Computed values

| Formula | Space group | System | Method | Remark | Result | lab value |
|---|---|---|---|---|---|---|
| BiSO3F | P21/m | - | DFT-PBEsol | - | average electron effective mass 0.69 m₀ | - |
| cubic BaSnO3 | Pm-3m | - | HISS | - | calculated widest band gap in the vicinity of the Fermi level 3.696 eV; calculated energy gap between occupied and unoccupied states 3.696 eV | band gap 2.99 eV (cubic perovskite, single crystal, 298 K, indirect, melt-grown, undoped, optical absorption) |
| HfZrPtTe6 | P3m1, No. 156 | neutral V(Zr) center, pure-element reservoirs, 36-atom supercell | r2SCAN+D3(BJ) | - | energy of formation 4.90 eV | - |
| zincblende zinc sulphide | - | Pt(Zn) center, 1 out of 16 | DFT (r2SCAN) | - | calculated widest band gap in the vicinity of the Fermi level 1.388 eV; calculated energy gap between occupied and unoccupied states 0.000 eV | undoped ZnS (sphalerite, F-43m): band gap 3.6 eV (at Γ) |
| Pt4PdNi5 | P4/mmm, No. 123 | - | DFT-PBEsol | - | incompressibility 242 GPa | - |
| Ti5AlSb2 | C2/c | - | r2SCAN+SOC | - | near-Fermi-level density of states (DOS, window half-width ≈ 0.4 eV) 0.842 states/eV per atom | - |
| Ti3Rh2Pd (110) | P4/mmm, No. 123 | 6.1 Å thin film | hybrid DFT (HSE06) | - | vacuum work function 4.17 eV | - |
| Ta2GaC MAX phase | P63/mmc | Ge substituting for Ga, 1 in 8 | DFT (r2SCAN) | doubtful | substitutional energy 0.38 eV | - |
| LaFe2 | Fd-3m, No. 227 | neutral V(La) center, cell size N_atoms = 24 | DFT-PBEsol | - | near-Fermi-level density of states (DOS, window half-width ≈ 0.4 eV) 1.155 states/eV per atom; spin polarization near the Fermi level -47.46 %; largest local magnetic moment (spin contribution) 2.267 μ_B | - |
| CrMn2Pt | P4/mmm, No. 123 | Cu(Mn) center, doped with 12.5% copper | DFT-PBEsol | doubtful | near-Fermi-level density of states (DOS, window half-width ≈ 0.4 eV) 0.729 states/eV per atom; spin polarization near the Fermi level -31.67 %; cell spin magnetic moment 9.743 μ_B; largest local magnetic moment (spin contribution) 2.892 μ_B | - |
| Na2TlAs | P2_1/m, No. 11 | - | DFT-PBEsol | - | lowest zone-centre optic mode frequency (negative when imaginary) 38.52 cm^-1 | - |
| ordered SnS1.5Se0.5 | Cm, No. 8 | 2D slab, number of layers: 2 | DFT (r2SCAN) | doubtful | average electron effective mass 0.38 m₀ | - |
| titanium dibromide (TiBr2) | C2/m, No. 12 | neutral V(Br) center (site 2 of 2), cell size N_atoms = 36 | r2SCAN+D3(BJ) | - | calculated energy gap between occupied and unoccupied states 0.318 eV | - |
| Hf4RhZn | P4/mmm, No. 123 | Nb(Hf) center (13-fold site), 1 out of 16 | hybrid DFT (HSE06) | - | substitutional energy 0.60 eV | - |
| Ce3Pt3Bi4 | I-43d, No. 220 | Ge(Bi) center, 1 out of 16 | DFT-PBEsol | - | calculated energy gap between occupied and unoccupied states 0.000 eV | - |
| PtPd3 | P-6m2 | (11-20) surface, 8.2 Å film | r2SCAN+D3(BJ)+SOC | - | vacuum work function 4.90 eV | - |